We ran DFT-HSE06 on the C_B–C_N complex in h-BN (P6_3/mmc, No. 194) (at the measured lattice, charge -1, spin 1/2, about C2v symmetry, nucleus: B with 2 N at 1.46 to 1.47 Å and 1 C at 1.48 Å, 2.51 Å from the atom with the most spin, mean of 2 alike) (remark: in a test radical the isotropic part was over 25% off the all-electron value) and found that its isotropic component of the boron-11 hyperfine interaction is 5.71 MHz and its A_dip(¹¹B) (A∥ = A_iso + 2A_dip) is 4.43 MHz.